{"compound": "intermetallic YRh2", "space_group": "No. 227", "method": "r2SCAN meta-GGA", "plasma frequency [eV]": 3.7, "rms Fermi velocity [×10⁶ m/s]": 0.45, "spin-summed density of states at the Fermi energy [per eV per atom]": 0.47, "electron-phonon coupling strength": 0.29, "transport electron-phonon coupling constant": 0.30, "phonon energy ħω where cumulative λ_tr(ω) reaches λ_tr/2 [meV]": 16}
{"compound": "intermetallic Sc2RuIn", "space_group": "No. 123", "method": "r2SCAN meta-GGA", "plasma frequency along the a axis [eV]": 3.7, "ω_p (E ∥ c) [eV]": 5.3}
{"compound": "LaMg2Sb2", "space_group": "P-3m1", "method": "PBEsol with spin–orbit coupling", "plasma frequency [eV]": 3.2, "rms Fermi velocity [×10⁶ m/s]": 0.51, "logarithmic average phonon frequency ω_log [meV]": 10, "coupling-weighted RMS phonon energy [meV]": 13, "λ⟨ω²⟩ [meV²]": 60, "phonon energy at which the cumulative electron-phonon coupling λ(ω) reaches half its total [meV]": 9.8}
{"compound": "LaNi4B (lanthanum nickel boride)", "space_group": "No. 191", "method": "r2SCAN meta-GGA", "plasma frequency [eV]": 3.4, "rms Fermi velocity [×10⁶ m/s]": 0.37, "logarithmic average phonon frequency ω_log [meV]": 18, "coupling-weighted RMS phonon energy [meV]": 26, "λ⟨ω²⟩ [meV²]": 180, "phonon energy at which the cumulative electron-phonon coupling λ(ω) reaches half its total [meV]": 17}
{"compound": "ErNiP (erbium nickel phosphide)", "space_group": "No. 194", "method": "r2SCAN meta-GGA", "plasma frequency along the a axis [eV]": 3.9, "ω_p (E ∥ c) [eV]": 3.3}
{"compound": "intermetallic ThCoGa", "space_group": "No. 189", "method": "r2SCAN meta-GGA", "plasma frequency [eV]": 3.2, "rms Fermi velocity [×10⁶ m/s]": 0.33, "spin-summed density of states at the Fermi energy [per eV per atom]": 0.65, "electron-phonon coupling strength": 0.48, "transport electron-phonon coupling constant": 0.49, "phonon energy ħω where cumulative λ_tr(ω) reaches λ_tr/2 [meV]": 13}
{"compound": "intermetallic LaAuAl3", "space_group": "No. 107", "method": "PBEsol with spin–orbit coupling", "plasma frequency along the a axis [eV]": 4.0, "ω_p (E ∥ c) [eV]": 3.8}
{"compound": "YRh2Si2 (yttrium rhodium silicide)", "space_group": "No. 139", "method": "r2SCAN meta-GGA", "plasma frequency [eV]": 4.3, "rms Fermi velocity [×10⁶ m/s]": 0.50, "logarithmic average phonon frequency ω_log [meV]": 24, "coupling-weighted RMS phonon energy [meV]": 31, "λ⟨ω²⟩ [meV²]": 320, "phonon energy at which the cumulative electron-phonon coupling λ(ω) reaches half its total [meV]": 21}
{"compound": "Ca5Cu2Ga", "space_group": "I4/mcm", "method": "r2SCAN meta-GGA", "plasma frequency [eV]": 2.4, "rms Fermi velocity [×10⁶ m/s]": 0.32, "spin-summed density of states at the Fermi energy [per eV per atom]": 0.60, "electron-phonon coupling strength": 0.31, "transport electron-phonon coupling constant": 0.31, "phonon energy ħω where cumulative λ_tr(ω) reaches λ_tr/2 [meV]": 11}
{"compound": "Hf3N", "space_group": "P6322", "method": "PBEsol with spin–orbit coupling", "plasma frequency along the a axis [eV]": 1.6, "ω_p (E ∥ c) [eV]": 2.8}
{"compound": "BaIr2GaAs", "space_group": "I4mm", "method": "PBEsol with spin–orbit coupling", "plasma frequency [eV]": 3.0, "rms Fermi velocity [×10⁶ m/s]": 0.54, "logarithmic average phonon frequency ω_log [meV]": 12, "coupling-weighted RMS phonon energy [meV]": 15, "λ⟨ω²⟩ [meV²]": 48, "phonon energy at which the cumulative electron-phonon coupling λ(ω) reaches half its total [meV]": 11}
{"compound": "intermetallic Sr2PdAu3Al4", "space_group": "No. 115", "method": "r2SCAN meta-GGA", "plasma frequency along the a axis [eV]": 5.3, "ω_p (E ∥ c) [eV]": 3.6}
{"compound": "intermetallic CaCd2", "space_group": "No. 194", "method": "r2SCAN meta-GGA", "plasma frequency [eV]": 4.3, "rms Fermi velocity [×10⁶ m/s]": 0.66, "spin-summed density of states at the Fermi energy [per eV per atom]": 0.40, "electron-phonon coupling strength": 0.29, "transport electron-phonon coupling constant": 0.29, "phonon energy ħω where cumulative λ_tr(ω) reaches λ_tr/2 [meV]": 10}
{"compound": "L11 PtCu", "space_group": "R-3m", "method": "PBEsol with spin–orbit coupling", "plasma frequency along the a axis [eV]": 7.2, "ω_p (E ∥ c) [eV]": 4.3}
{"compound": "rock-salt LaTe", "space_group": "Fm-3m", "method": "PBEsol with spin–orbit coupling", "plasma frequency [eV]": 5.0, "rms Fermi velocity [×10⁶ m/s]": 0.65, "spin-summed density of states at the Fermi energy [per eV per atom]": 0.73, "electron-phonon coupling strength": 0.40, "transport electron-phonon coupling constant": 0.51, "phonon energy ħω where cumulative λ_tr(ω) reaches λ_tr/2 [meV]": 9.3}
{"compound": "La8AsSe3S4", "space_group": "No. 166", "method": "r2SCAN meta-GGA", "plasma frequency along the a axis [eV]": 3.5, "ω_p (E ∥ c) [eV]": 2.9}